Calculated properties

When O vacancy decorated with 2 H atoms near the amorphous HfO2/amorphous In2O3 interface (a-HfO2 side of interface 1, d = 0.0 Å) is calculated with DFT (r2SCAN) (remark: one site in one model; a lower structure may be missing; the passivant doesn't stay bonded at the defect; a nearby site is lower; a lower state of another sort isn't counted; its depth differs with its charge; not checked against measurements), the passivation energy gain relative to 2 free H atoms (positive = bound), for the Fermi level at E_V in a-In2O3 is 8.86 eV, the binding energy against dissociation into 2 free H atoms (positive = bound), at E_F = E_V + E_g/2 of amorphous In2O3 is 7.73 eV and the E_b relative to 2 free H atoms (positive if bound), E_F at the CBM of a-In2O3 is 6.61 eV.

We ran hybrid DFT (HSE06) on O vacancy decorated with 2 H atoms near the amorphous Al2O3/amorphous InGa3Zn2O8 interface (a-InGa3Zn2O8 side of interface 1, d = 1.1 Å) (remark: one site in one model; not checked against measurements) and found that its total energy gain from adding 2 free H atoms, charge state 0 throughout is 5.03 eV.

When a Ga vacancy with added 2 H near the interface of amorphous SiO2 on amorphous InGaZnO4 (model 2) (a-InGaZnO4 side of interface 1, d = 2.4 Å) is calculated with DFT (r2SCAN) (remark: one site in one model; includes a wider rearrangement of the stack; not checked against measurements), the passivation energy gain relative to 2 free H atoms (positive = bound), for the Fermi level at E_V in a-InGaZnO4 is 8.77 eV and the binding energy against dissociation into 2 free H atoms (positive = bound), at E_F = E_V + E_g/2 of amorphous InGaZnO4 is 8.66 eV.

When O vacancy decorated with 2 H atoms near the amorphous Al2O3/amorphous InGaZn4O7 interface (a-Al2O3 side of interface 1, d = 0.2 Å) is calculated with DFT (r2SCAN) (remark: one site in one model; a nearby site is lower; a lower state of another sort isn't counted; not checked against measurements), the total energy gain from adding 2 free H atoms, charge state +1 throughout is 3.70 eV.

We ran HISS on O vacancy decorated with 2 H atoms near the amorphous HfO2/amorphous In3GaZn2O8 interface (a-HfO2 side of interface 2, d = 0.0 Å) (remark: one site in one model; includes a wider rearrangement of the stack; a lower structure may be missing; not checked against measurements) and found that its total energy gain from adding 2 free H atoms, charge state +2 throughout is 5.14 eV and its E_b relative to 2 free H atoms (positive if bound), E_F at the CBM of a-In3GaZn2O8 is 5.14 eV.

When O vacancy decorated with 2 H atoms near the amorphous Al2O3/amorphous InGaZnO4 interface (a-InGaZnO4 side of interface 2, d = 6.6 Å) is calculated with hybrid DFT (HSE06) (remark: one site in one model; a lower structure may be missing; the passivant doesn't stay bonded at the defect; a nearby site is lower; a lower state of another sort isn't counted; an unsure charge correction; not checked against measurements), the passivation energy gain relative to 2 free H atoms (positive = bound), for the Fermi level at E_V in a-InGaZnO4 is 10.73 eV and the binding energy against dissociation into 2 free H atoms (positive = bound), at E_F = E_V + E_g/2 of amorphous InGaZnO4 is 8.10 eV.

When O vacancy decorated with 2 H atoms near the amorphous HfO2/amorphous InGaZnO4 interface (a-HfO2 side of interface 1, d = 5.7 Å) is calculated with HISS (remark: one site in one model; a lower structure may be missing; not checked against measurements), the total energy gain from adding 2 free H atoms, charge state +2 throughout is 4.71 eV.

When a Si vacancy with added 2 H near the interface of Si3N4 on Si(001) (depth in Si = 3.8 Å, relative to interface 1) is calculated with hybrid DFT (HSE06) (remark: one site in one model; not checked against measurements), the total energy gain from adding 2 free H atoms, charge state +1 throughout is 5.91 eV.

When O vacancy decorated with 2 H atoms near the amorphous Al2O3/amorphous In3GaZn2O8 interface (a-In3GaZn2O8 side of interface 1, d = 2.6 Å) is calculated with HISS (remark: one site in one model; the defect moves or rebonds away from this site; a lower structure may be missing; the passivant doesn't stay bonded at the defect; includes a wider rearrangement of the stack; not checked against measurements), the total energy gain from adding 2 free H atoms, charge state +2 throughout is 5.73 eV.

When an O vacancy with added 2 H near the interface of amorphous HfO2 on amorphous InGa3Zn2O8 (2.5 Å into the amorphous InGa3Zn2O8 from interface 1) is calculated with hybrid DFT (HSE06) (remark: one site in one model; includes a wider rearrangement of the stack; a lower structure may be missing; the passivant doesn't stay bonded at the defect; not checked against measurements), the passivation energy gain relative to 2 free H atoms (positive = bound), for the Fermi level at E_V in a-InGa3Zn2O8 is 11.46 eV and the binding energy against dissociation into 2 free H atoms (positive = bound), at E_F = E_V + E_g/2 of amorphous InGa3Zn2O8 is 8.60 eV.

We ran hybrid DFT (HSE06) on an O vacancy with added 2 H near the interface of amorphous Al2O3 on bixbyite In2O3(001) (7.3 Å into the bixbyite In2O3 from interface 1) (remark: one site in one model; the passivant doesn't stay bonded at the defect; an unsure charge correction; not checked against measurements) and found that its binding energy (positive if bound) relative to 2 free H atoms (Fermi level at the VBM of bixbyite In2O3) is 9.58 eV and its binding energy (positive if bound) relative to 2 free H atoms (Fermi level at mid-gap of bixbyite In2O3) is 6.97 eV.

We ran hybrid DFT (HSE06) on O vacancy decorated with 2 H atoms near the amorphous Al2O3/amorphous SiO2 interface (a-Al2O3 side of interface 1, d = 1.2 Å) (remark: one site in one model; a nearby site is lower; a lower state of another sort isn't counted; includes a wider rearrangement of the stack; a lower structure may be missing; the passivant doesn't stay bonded at the defect; an unsure charge correction; not checked against measurements) and found that its passivation energy gain relative to 2 free H atoms (positive = bound), for the Fermi level at E_V in a-Al2O3 is 9.82 eV.